We ran r2SCAN-D4/SMD//B3LYP-D4 with 12 explicit outer waters on ligand substitution in aqueous medium ([Pt(OH)4(H2O)2] + C3H4O4 ⇄ [Pt(C3H2O4)(OH)2(H2O)2] + 2 H2O) (ligand, in any protonation state: malonate) (remark: not checked against measurements, and ωB97M-V/SMD's mean absolute error on binding constants is 2.5 log units) and found that its logarithmic equilibrium constant log K at 25 °C is 8.8. When the aqueous equilibrium [AsO2(C2H3O2)(OH)]⁻ + C2H4O2 ⇌ [AsO(C2H3O2)2(OH)2]⁻ (ligand, in any protonation state: acetate) is calculated with ωB97M-V/C-PCM//B3LYP-D4 with no outer waters (remark: not checked against measurements, and ωB97M-V/SMD's mean absolute error on binding constants is 9.3 log units), the logarithmic equilibrium constant log K at 25 °C is -2.2. We ran PBE0-D3(BJ)/SMD//B3LYP-D4 with 12 explicit outer waters on aqueous [Sb(OH)6]⁻ + C4H6O6 ⇌ [Sb(C4H4O6)(OH)4]⁻ + 2 H2O (ligand, in any protonation state: L-tartrate) (remark: not checked against measurements, and ωB97M-V/SMD's mean absolute error on binding constants is 2.5 log units) and found that its logarithmic equilibrium constant log K at 25 °C is 8.8. We ran ωB97M-V/C-PCM//B3LYP-D4 with no outer waters on the aqueous equilibrium [RuO(OH)4] + C2H2O4 ⇌ [RuO2(C2O4)(H2O)] + 2 H2O (ligand, in any protonation state: oxalate) (remark: not checked against measurements, and ωB97M-V/SMD's mean absolute error on binding constants is 9.3 log units) and found that its logarithmic equilibrium constant log K at 25 °C is -4.2. When the formation of [TeF4(H2O)] from [TeF3(OH)] and HF in aqueous solution is calculated with LC-ωPBE-D3(BJ)/SMD//B3LYP-D4 with no outer waters (remark: not checked against measurements, and ωB97M-V/SMD's mean absolute error on binding constants is 9.3 log units), the logarithmic equilibrium constant log K at 25 °C is 0.5. When aqueous [Sb(OH)6]⁻ + C2H2O4 ⇌ [Sb(C2O4)(OH)4]⁻ + 2 H2O (ligand, in any protonation state: oxalate) is calculated with PBE0-D3(BJ)/SMD//B3LYP-D4 with no outer waters (remark: not checked against measurements, and ωB97M-V/SMD's mean absolute error on binding constants is 9.3 log units), the logarithmic equilibrium constant log K at 25 °C is 11.9. We ran LC-ωPBE-D3(BJ)/SMD//B3LYP-D4 with no outer waters on the exchange equilibrium [WO4]^2- + C3H6O3 <=> [WO3(C3H4O3)]^2- + H2O in aqueous medium (ligand, in any protonation state: L-lactate) (remark: not checked against measurements, and ωB97M-V/SMD's mean absolute error on binding constants is 9.3 log units) and found that its logarithmic equilibrium constant log K at 25 °C is 7.6. When aqueous [Sb(OH)4]⁻ + C6H8O7 ⇌ [Sb(C6H4O7)(H2O)2]⁻ + 2 H2O (ligand, in any protonation state: citrate) is calculated with LC-ωPBE-D3(BJ)/SMD//B3LYP-D4 with no outer waters (remark: not checked against measurements, and ωB97M-V/SMD's mean absolute error on binding constants is 9.3 log units), the logarithmic equilibrium constant log K at 25 °C is 15.8. When the aqueous equilibrium [WO4]²⁻ + C9H7NO ⇌ [WO3(C9H6NO)(OH)]²⁻ (ligand, in any protonation state: 8-hydroxyquinolinate) is calculated with LC-ωPBE-D3(BJ)/SMD//B3LYP-D4 with no outer waters (remark: not checked against measurements, and ωB97M-V/SMD's mean absolute error on binding constants is 9.3 log units), the logarithmic equilibrium constant log K at 25 °C is -2.0. We ran LC-ωPBE-D3(BJ)/SMD//B3LYP-D4 with no outer waters on ligand substitution in aqueous medium ([Hf(OH)4(H2O)2] + C6H9N3O2 ⇄ [Hf(C6H8N3O2)(OH)3(H2O)] + 2 H2O) (ligand, in any protonation state: L-histidinate) (remark: not checked against measurements, and ωB97M-V/SMD's mean absolute error on binding constants is 9.3 log units) and found that its logarithmic equilibrium constant log K at 25 °C is 8.3. When ligand substitution in aqueous medium ([TaO(OH)3(H2O)2] + C6H9N3O2 ⇄ [TaO(C6H8N3O2)(OH)2] + 3 H2O) (ligand, in any protonation state: L-histidinate) is calculated with ωB97M-V/SMD//B3LYP-D4 with 12 explicit outer waters (remark: not checked against measurements, and ωB97M-V/SMD's mean absolute error on binding constants is 2.5 log units), the logarithmic equilibrium constant log K at 25 °C is 0.4 and the standard-state reaction Gibbs free energy (25 °C) is -2.1 kJ mol⁻¹. We ran r2SCAN-D4/SMD//B3LYP-D4 with no outer waters on the aqueous equilibrium [VO(C6H5O2)(OH)(H2O)2]⁺ + C6H6O2 ⇌ [VO(C6H5O2)2(H2O)2]⁺ + H2O (ligand, in any protonation state: catecholate) (remark: not checked against measurements, and ωB97M-V/SMD's mean absolute error on binding constants is 9.3 log units) and found that its logarithmic equilibrium constant log K at 25 °C is 1.2. We ran PBE0-D3(BJ)/SMD//B3LYP-D4 with no outer waters on the reaction [TiO(OH)4]²⁻ + C2H5NO2 ⇌ [TiO(C2H3NO2)(OH)2]²⁻ + 2 H2O in aqueous solution (ligand, in any protonation state: acetohydroxamate) (remark: not checked against measurements, and ωB97M-V/SMD's mean absolute error on binding constants is 9.3 log units) and found that its logarithmic equilibrium constant log K at 25 °C is 9.0. When ligand substitution in aqueous medium ([Mo(OH)4(H2O)2] + H4SiO4 ⇄ [Mo(H3SiO4)(OH)3(H2O)] + 2 H2O) (ligand, in any protonation state: silicate) is calculated with ωB97M-V/SMD//B3LYP-D4 with 12 explicit outer waters (remark: not checked against measurements, and ωB97M-V/SMD's mean absolute error on binding constants is 2.5 log units), the logarithmic equilibrium constant log K at 25 °C is 0.1 and the standard-state reaction Gibbs free energy (25 °C) is -0.8 kJ mol⁻¹.